HSE06 with spin-orbit coupling where it matters, at 300 K gives monoclinic ZnSiAsP (#9) a density of states effective mass of holes calculated with the HSE06 hybrid functional of 0.38 m_e.
r2SCAN+rVV10 gives tetragonal Al5Ni2Hf (#139) a density of 6.30 g cm⁻³, a ΔE vs. competing phases of 9 meV atom⁻¹, a cohesion energy of 4.98 eV atom⁻¹ and an electronic density of states at the Fermi level N(E_F) of 0.28 per eV per atom.
r2SCAN+rVV10 gives monoclinic MgSiAsP (#9) (temperature: 300) a phonon thermal conductivity κ_ph in the direction where it is highest, from the Boltzmann equation with r2SCAN at room temperature of 20.22 W m⁻¹ K⁻¹, a mean κ_lat at room temperature with no phonon–isotope scattering (r2SCAN phonon BTE) of 18.33 W m⁻¹ K⁻¹, a fractional four-phonon contribution to the inverse lifetime of heat-carrying phonons at room temperature from Boltzmann transport theory at the r2SCAN level of 7.0 %, a r2SCAN BTE mean free path Λ_50 at 50% thermal conductivity accumulation at room temperature of 221.1 nm, a r2SCAN phonon thermal conductivity in the a direction at room temperature from Boltzmann transport theory of 18.51 W m⁻¹ K⁻¹ and a lattice contribution to the thermal conductivity along b at room temperature (Boltzmann transport, r2SCAN meta-GGA) of 16.66 W m⁻¹ K⁻¹.
DFT (r2SCAN) predicts that rhombohedral Zn4KP3 (#166) has a high-frequency dielectric constant ε_∞ (r2SCAN) of 9.09.
DFT (r2SCAN) gives a (001) slab of tetragonal MgBa2Si2O7 (#113) a surface energy of 0.98 J/m^2.
DFT (r2SCAN) predicts that a (001) slab of orthorhombic Zn10LaCa (#47) has an electron work function of 3.17 eV.
DFT (r2SCAN) predicts that CoZn4 (I4/m) has a ΔH_f of -0.03 eV atom⁻¹.
r2SCAN+U with the gap of HSE06, with independent particles gives Bi3V16O32 (P1) a thin-film extinction coefficient (k) at λ = 365 nm of 0.59 and a film RI at 365 nm of 2.15.
DFT (r2SCAN) predicts that tetragonal Au2Yb (#139) has a ΔH_f of -0.82 eV atom⁻¹.
G0W0@r2SCAN, before the exciton predicts that SrMo5O8 (P21/c) has a calculated fundamental gap from G0W0 without electron–hole interaction of 0.60 eV.
DFT (r2SCAN) gives DyScS3 (Pnma) a shear modulus G of 39 GPa and a modulus of elasticity in tension of 101 GPa.
HSE06+D3 gives AuAsS (Pca21) a calculated energy gap of 0.62 eV.
DFT (PBEsol) gives cubic Ti4MgO8 (#216) a ΔH_f of -3.00 eV atom⁻¹.
DFT (r2SCAN) gives a (170) slab of orthorhombic Cr2B3 (#63) a surface energy of 2.39 J/m^2.
DFT (r2SCAN) predicts that orthorhombic TlEr3S (#62) (remark: 4f moments left out) has a net magnetization of 0.00 μB/atom.
DFT (r2SCAN) predicts that a (11-1) slab of monoclinic Mo2WO6 (#14) has a surface energy of 1.78 J/m^2.
G0W0@r2SCAN, with spin-orbit coupling where it matters, at 300 K predicts that monoclinic Ag5YSr2Se6 (#12) (start: r²SCAN, carriers: electrons) has a conduction-band density of states mass from G₀W₀ of 0.22 m_e.
DFT (PBEsol) gives a (12-32) slab of rhombohedral SrSb3O6 (#148) (remark: perhaps lowered by a distortion) a surface energy of 0.06 J/m^2.
HSE06, on the structure from r2SCAN+rVV10 predicts that Sr2La2O5 (Cmce) has an ε_∞ (HSE06) of 4.01.
an optimally tuned hybrid with spin-orbit coupling predicts that monoclinic Al3AsSe3 (#8) has a calculated energy gap of 2.64 eV.
r2SCAN+DMFT at 600 K with no U on the anions, paramagnetic, at long wavelengths predicts that NiV2O6 (P-1) has a long-wavelength index of refraction from dynamical mean-field theory of 2.412.
r2SCAN+rVV10 predicts that TlSe-type GaInTe2 (#140) has a ΔH_f of -0.35 eV atom⁻¹.
DFT (r2SCAN) predicts that a (10-11) slab of rhombohedral Ti5Si2N3 (#166) has a surface energy of 1.97 J/m^2.
r2SCAN+rVV10 predicts that orthorhombic RuNb8 (#69) has a density of 9.02 g cm⁻³, a ΔE vs. competing phases of 9 meV atom⁻¹, a cohesion energy of 6.88 eV atom⁻¹ and an electronic density of states at the Fermi level N(E_F) of 0.96 per eV per atom.
DFT (r2SCAN) gives trigonal Zr3Hf2N4 (#164) a spectral bandwidth of optical hyperbolicity of 0.00 eV, a chroma C* of 12, a L* value of 78, a red–green coordinate a* of 2, a b* color value (+ yellow, − blue) of 11 and a lowest principal plasma energy of 3.71 eV.
DFT (r2SCAN) gives orthorhombic Pd4Hf3Si4 (#71) an incompressibility of 182 GPa.
DFT (r2SCAN) gives LaCd9Al2 (I41/amd) a net magnetization of 0.00 μB/atom.
DFT (r2SCAN) gives TmScIn (P63/mmc) a density of 7.33 g cm⁻³, a ΔE vs. competing phases of -1 meV atom⁻¹ and an electronic density of states at the Fermi level N(E_F) of 0.92 per eV per atom.
AMSET without the carriers' screening of phonons (r2SCAN's bands fitted to HSE06's, with spin-orbit coupling) predicts that cristobalite-type BAsO4 (I-4) has an AMSET electron drift mobility at T = 900 K of 7 cm²/Vs, a peak n-type thermoelectric power factor S²σ at 900 K from AMSET of 2.2 μW/(cm K²), a thermoelectric power from AMSET for 10¹⁹ electrons/cm³ at 900 K of -350 uV/K, a ZT at optimal n-type doping (T = 900 K, assumed κ_L) of 0.18, an AMSET electron mobility along the second-best axis at 900 K of 6 cm²/Vs and a polar optical phonon scattering rate of electrons in the pure crystal at 900 K of 331.3 per ps.
DFT (r2SCAN) predicts that the (21-31) surface of Sc3CuAl3Si2 (P-62m) has a surface energy of 1.48 J/m^2.
r2SCAN+rVV10 gives a (001) slab of tetragonal TiZr3O8 (#121) a surface energy of 1.54 J/m^2.
DFT (r2SCAN) predicts that Tb2RhAl3 (P63/mmc) has a ΔH_f of -0.79 eV atom⁻¹.